compound	space group	system	theory	remark	result
orthorhombic WAs$_{2}$	Cmc2$_{1}$, No. 36	-	DFT (PBEsol)	-	electronic density of states near the Fermi level (within about 0.2 eV) 0.211 states/eV per atom
rhombohedral CaSc$_{4}$NiO$_{8}$	R3m, No. 160	neutral V$_{Ni}$, 56-atom cell	r2SCAN meta-GGA	-	avg. 1NN radial relaxation around the defect (+ outward, − inward) 0.445 Å; largest host-atom relaxation distance 1.014 Å
KIrS2	R3m	(11-20) surface, 5.5 Å film	HSE06 hybrid DFT	doubtful: the run may have ended in a false, metastable or unconverged electronic or spin state	computed band-gap energy 0.00 eV
(001)-oriented monoclinic CrRu$_{2}$ surface	C2/m, No. 12	12.0 Å film	DFT (PBEsol)	-	electronic density of states near the Fermi level (within about 0.2 eV) 1.161 states/eV per atom; spin polarization ratio near the Fermi energy 4.37 %; largest local spin magnetic moment μ$_{spin}$ 1.653 μB